{"compound": "gaseous SiH3(Me-amd)", "system": "name: (N,N'-dimethylacetamidinato)silane", "method": "ωB97X-D3(BJ)", "smallest H-Si-N angle [degrees]": 83, "largest H-Si-N angle [degrees]": 160, "N-Si-N angle [degrees]": 58}